With DFT (r2SCAN), we obtain for a V_Sc^0 center (5-fold site) in Sc8P3Te3S [R-3m, #166] (30-atom cell) an average DOS within approximately ±0.4 eV of the Fermi level of 0.511 states/eV per atom.